DFT results

PbZrO4 [P2/c], temperature: 900, bands: hse06, carriers: electrons, doping: 19 | derived from AMSET without the carriers' screening of phonons (r²SCAN's bands fitted to HSE06's, with spin-orbit coupling), and from the phonons' Boltzmann equation (r²SCAN) | figure of merit zT at 900 K and optimal electron doping, with κl scaled from its 300 K value: 0.1468
Sr3Al2O6 [C2/c], temperature: 300 | derived from AMSET without the carriers' screening of phonons (r²SCAN's bands fitted to HSE06's, with spin-orbit coupling), and from the phonons' Boltzmann equation (r²SCAN) | figure of merit zT at 900 K and optimal electron doping, with κl scaled from its 300 K value: 0.1437
NaPt2Se3 (sodium platinum selenide) [P6_3mc] | derived from AMSET without the carriers' screening of phonons (r²SCAN's bands fitted to HSE06's, with spin-orbit coupling), and from the phonons' Boltzmann equation (r²SCAN+rVV10) | figure of merit zT at 900 K and optimal electron doping, with κl scaled from its 300 K value: 1.519
wolframite-type magnesium tungstate | derived from AMSET without the carriers' screening of phonons (r²SCAN's bands fitted to HSE06's, with spin-orbit coupling), and from the phonons' Boltzmann equation (r²SCAN+U) | figure of merit zT at 900 K and optimal electron doping, with κl scaled from its 300 K value: 0.054
MgZn2Se3 (magnesium zinc selenide) [Cc] | derived from AMSET without the carriers' screening of phonons (r²SCAN's bands fitted to HSE06's, with spin-orbit coupling), and from the phonons' Boltzmann equation (r²SCAN+rVV10) | figure of merit zT at 900 K and optimal electron doping, with κl scaled from its 300 K value: 0.125
ilmenite-type zinc metastannate [R-3] | derived from AMSET without the carriers' screening of phonons (r²SCAN's bands fitted to HSE06's, with spin-orbit coupling), and from the phonons' Boltzmann equation (r²SCAN) | figure of merit zT at 900 K and optimal electron doping, with κl scaled from its 300 K value: 0.099
ZnIn2GeN4 [I-42m] | derived from AMSET without the carriers' screening of phonons (r²SCAN's bands fitted to HSE06's, with spin-orbit coupling), and from the phonons' Boltzmann equation (r²SCAN) | figure of merit zT at 900 K and optimal electron doping, with κl scaled from its 300 K value: 0.0417
BiIn2GaS6 (bismuth indium gallium sulfide) [P2_1/m] | derived from AMSET without the carriers' screening of phonons (r²SCAN's bands fitted to HSE06's, with spin-orbit coupling), and from the phonons' Boltzmann equation (r²SCAN+rVV10) | figure of merit zT at 900 K and optimal electron doping, with κl scaled from its 300 K value: 0.311
Y3CuSnSe7 (yttrium copper tin selenide) [P6_3] | derived from AMSET without the carriers' screening of phonons (r²SCAN's bands fitted to HSE06's, with spin-orbit coupling), and from the phonons' Boltzmann equation (r²SCAN+rVV10) | figure of merit zT at 900 K and optimal electron doping, with κl scaled from its 300 K value: 0.96
Mg2CdO3 [P-3m1] | derived from AMSET without the carriers' screening of phonons (r²SCAN's bands fitted to HSE06's, with spin-orbit coupling), and from the phonons' Boltzmann equation (r²SCAN) | figure of merit zT at 900 K and optimal electron doping, with κl scaled from its 300 K value: 0.0526
La3BiO7 (lanthanum bismuth oxide) [Cmcm] | derived from AMSET without the carriers' screening of phonons (r²SCAN's bands fitted to HSE06's, with spin-orbit coupling), and from the phonons' Boltzmann equation (r²SCAN) | figure of merit zT at 900 K and optimal electron doping, with κl scaled from its 300 K value: 0.11
calcite-type indium borate [R-3c] | derived from AMSET without the carriers' screening of phonons (r²SCAN's bands fitted to HSE06's, with spin-orbit coupling), and from the phonons' Boltzmann equation (r²SCAN) | figure of merit zT at 900 K and optimal electron doping, with κl scaled from its 300 K value: 0.0368
LaIn3S6 (lanthanum indium sulfide) [P2_1/m] | derived from AMSET without the carriers' screening of phonons (r²SCAN's bands fitted to HSE06's, with spin-orbit coupling), and from the phonons' Boltzmann equation (r²SCAN+rVV10) | figure of merit zT at 900 K and optimal electron doping, with κl scaled from its 300 K value: 0.392
Sr3Ga4O9 (strontium gallium oxide) [P-1] | derived from AMSET without the carriers' screening of phonons (r²SCAN's bands fitted to HSE06's, with spin-orbit coupling), and from the phonons' Boltzmann equation (r²SCAN) | figure of merit zT at 900 K and optimal electron doping, with κl scaled from its 300 K value: 0.1701
BiGa2S4 (bismuth gallium sulfide) [P4/nnc] | derived from AMSET without the carriers' screening of phonons (r²SCAN's bands fitted to HSE06's, with spin-orbit coupling), and from the phonons' Boltzmann equation (r²SCAN+rVV10) | figure of merit zT at 900 K and optimal electron doping, with κl scaled from its 300 K value: 0.052
ilmenite sodium bismuthate | derived from AMSET without the carriers' screening of phonons (r²SCAN's bands fitted to HSE06's, with spin-orbit coupling), and from the phonons' Boltzmann equation (r²SCAN+rVV10) | figure of merit zT at 900 K and optimal electron doping, with κl scaled from its 300 K value: 0.115